Simulation summary

With r²SCAN with semicore states, we obtain for the 48 Zn atoms in amorphous multicomponent oxide with In, Ga and Zn cations in a mole ratio of 1:1:4 (defect-free, melt-quenched sample 5) (remark: such values missed their lab check; a learned potential made the glass) a mean size of the quadrupole coupling C_Q of ⁶⁷Zn (over all) of 23.3 MHz, a mean size of the quadrupole coupling C_Q of ⁶⁷Zn (over the 39 bonded to 4 O) of 22.6 MHz and a mean size of the quadrupole coupling C_Q of ⁶⁷Zn (over the 8 bonded to 5 O) of 22.4 MHz.